First-principles data

compound	symmetry	system	theory	remark	result
Si5C3Ge2	C2	(100) surface, 11.4 Å slab	DFT (LDA)	-	CBM depth below vacuum 4.37 eV
SnSi2Ge3	P3m1	Ga_Si defect (site 2 of 2), sublattice concentration 1/8	DFT-PBE	-	unit-cell parameter a 4.085 Å; length of lattice vector c 10.17 Å; average distance from the dopant site to its 4 nearest neighbors 2.476 Å; relative change in volume per atom 0.118 %
CoAgCu	I4mm	-	EAM (force field)	-	elastic constant C44 63.75 GPa; ν_VRH 0.362; polycrystalline P-wave velocity 4.437 km/s; shear sound speed (polycrystalline) 2.062 km/s; Debye characteristic temperature from elastic data 289.1 K
SnGeSeTe	Pm	ultrathin sheet, N = 2 layers	PBE0@PBE	doubtful	ionization potential 5.30 eV